- bixbyite indium(III) oxide, pair made of a C substitutional on O and a H interstitial defect, charge 0, spin 1/2, about C1 symmetry, nucleus: In with 5 O at 2.14 to 2.22 Å and 1 C at 2.40 Å, 2.4 Å from the atom with the most spin: DD-PBE0 on HSE06 geometries (remark: this charge is never the stable one; the isotropic part lacks core polarization) isotropic ¹¹⁵In hyperfine coupling a -31.5 MHz, axial ¹¹⁵In hyperfine coupling b (A∥ = a + 2b) 8.86 MHz